DFT results

Formula & Space group & System & Functional & Remark & Result \\
\hline
wurtzite GaN & - & sodium at the gallium position, q = +1, S = 3/2, approximately C_3v symmetry & DD-PBE0 on HSE06 geometries & - & total gallium spin population -0.06 electrons; total nitrogen spin population 2.99 electrons; total sodium spin population 0.07 electrons \\
monoclinic indium gallium zinc oxide InGaZnO$_{4}$ & P2/m, monoclinic & zinc-on-gallium antisite defect, Ga and Zn arranged in rows, 0 charge state, total spin 1/2, symmetry close to Cs & HSE06 & - & total gallium spin population -0.01 electrons; total indium spin population 0.00 electrons; total oxygen spin population 1.00 electrons; total zinc spin population 0.01 electrons \\
beta-Ga$_{2}$O$_{3}$ & C2/m, monoclinic & gallium-site vacancy, charge state -2, total spin 1/2, Ga site with CN = 4 (avg. Ga–O 1.84 Å), point group ≈ Cs & PBEsol on HSE06 geometries & the state is in doubt & total gallium spin population -0.02 electrons; total oxygen spin population 1.02 electrons \\